Computed values

With band alignment (HSE06, as a correction to r²SCAN+U), we obtain for BaMoO4 (210) (Pnma) (against: GaAs) (remark: the crystal distorts in a learned potential) a HSE06 conduction band offset relative to GaAs of 1.01 eV, a HSE06 hole injection barrier from GaAs of 3.53 eV and a limiting band-offset barrier for carriers from GaAs at the most stable face (HSE06) of 1.01 eV.

With band alignment (HSE06, as a correction to r²SCAN), we obtain for Ca2GdO6Ta double perovskite (001) (remark: from the mean of two faces 1.0 eV apart; about 0.8 eV less on a face of like energy) a HSE06 conduction band offset relative to GaAs of 3.24 eV.

Calculations on the (10-10) surface of Ca2ScTaO6 (R3) (against: GaAs) with band alignment (HSE06, as a correction to r²SCAN) (remark: a learned potential puts a cut that couldn't be used 0.14 J/m² lower) yield a HSE06 conduction band offset relative to GaAs of 2.65 eV, a HSE06 hole injection barrier from GaAs of 1.73 eV and a limiting band-offset barrier for carriers from GaAs at the most stable face (HSE06) of 1.73 eV.

With band alignment (HSE06, as a correction to r²SCAN), we obtain for pyrochlore O7Sc2Si2 (110) (Fd-3m) (against: GaAs) a HSE06 conduction band offset relative to GaAs of 2.08 eV, a HSE06 hole injection barrier from GaAs of 2.24 eV and a limiting band-offset barrier for carriers from GaAs at the most stable face (HSE06) of 2.08 eV.

Calculations on Al2InP3 (110) (Cmc21) (against: GaAs) with band alignment (HSE06, as a correction to r²SCAN) yield a HSE06 conduction band offset relative to GaAs of 0.59 eV, a HSE06 hole injection barrier from GaAs of 0.59 eV and a lower of the HSE06 electron and hole injection barriers from GaAs of 0.59 eV.

With band alignment (HSE06, as a correction to r²SCAN), we obtain for pyrochlore Hf2La2O7 (211) (Fd-3m) (against: GaAs) (remark: a learned potential puts a cut that couldn't be used 0.46 J/m² lower) a HSE06 conduction band offset relative to GaAs of 3.60 eV, a HSE06 hole injection barrier from GaAs of 1.04 eV and a limiting band-offset barrier for carriers from GaAs at the most stable face (HSE06) of 1.04 eV.

Calculations on Ca3MoO6 (11-20) (R3) (against: GaAs) with band alignment (HSE06, as a correction to r²SCAN+U) (remark: a learned potential puts a cut that couldn't be used 0.14 J/m² lower) yield a HSE06 conduction band offset relative to GaAs of 0.76 eV, a HSE06 hole injection barrier from GaAs of 2.01 eV and a limiting band-offset barrier for carriers from GaAs at the most stable face (HSE06) of 0.76 eV.

Calculations on CaNiO6TaY (010) (Pc) (against: GaAs) with band alignment (HSE06, as a correction to r²SCAN+U) (remark: about 0.4 eV more on a face of like energy) yield a HSE06 conduction band offset relative to GaAs of 1.40 eV and a limiting band-offset barrier for carriers from GaAs at the most stable face (HSE06) of 1.40 eV.

Calculations on the (110) surface of Sc2Ge2O7 (Fd-3m) (against: GaAs) with band alignment (HSE06, as a correction to r²SCAN) yield a HSE06 conduction band offset relative to GaAs of 1.62 eV, a HSE06 hole injection barrier from GaAs of 2.63 eV and a limiting band-offset barrier for carriers from GaAs at the most stable face (HSE06) of 1.62 eV.

Calculations on Ca2DyNbO6 (010) (Pc) (against: GaAs) with band alignment (HSE06, as a correction to r²SCAN) (remark: 4f levels left out) yield a HSE06 conduction band offset relative to GaAs of 2.20 eV, a HSE06 hole injection barrier from GaAs of 1.85 eV and a limiting band-offset barrier for carriers from GaAs at the most stable face (HSE06) of 1.85 eV.

With band alignment (HSE06, as a correction to r²SCAN), we obtain for CdMoO6Sr2 (010) (P21/c) (against: GaAs) a HSE06 conduction band offset relative to GaAs of 0.62 eV, a HSE06 hole injection barrier from GaAs of 1.84 eV and a lower of the HSE06 electron and hole injection barriers from GaAs of 0.62 eV.

Calculations on Mo2O9Ra3 (01-12) (R-3c) (against: GaAs) with band alignment (HSE06, as a correction to r²SCAN) yield a HSE06 conduction band offset relative to GaAs of 1.57 eV, a HSE06 hole injection barrier from GaAs of 1.42 eV and a lower of the HSE06 electron and hole injection barriers from GaAs of 1.42 eV.

With band alignment (HSE06, as a correction to r²SCAN), we obtain for LaMg2O6Ta (001) (P42/n) (against: GaAs) (remark: about 1.8 eV less on a face of like energy) a HSE06 conduction band offset relative to GaAs of 3.46 eV.

With band alignment (HSE06, as a correction to r²SCAN), we obtain for pyrochlore Gd2Hf2O7 (211) (remark: a learned potential puts a cut that couldn't be used 0.49 J/m² lower) a HSE06 conduction band offset relative to GaAs of 2.31 eV, a HSE06 hole injection barrier from GaAs of 1.33 eV and a limiting band-offset barrier for carriers from GaAs at the most stable face (HSE06) of 1.33 eV.

With band alignment (HSE06, as a correction to r²SCAN), we obtain for HfLuO6Ta (010) (Pc) a HSE06 conduction band offset relative to GaAs of 0.26 eV, a HSE06 hole injection barrier from GaAs of 3.41 eV and a limiting band-offset barrier for carriers from GaAs at the most stable face (HSE06) of 0.26 eV.

Calculations on the (010) surface of CsPr2Te2I3 (Cmcm) (against: GaAs) with band alignment (HSE06, as a correction to r²SCAN) (remark: 4f levels left out) yield a HSE06 conduction band offset relative to GaAs of 1.09 eV, a HSE06 hole injection barrier from GaAs of 0.19 eV and a lower of the HSE06 electron and hole injection barriers from GaAs of 0.19 eV.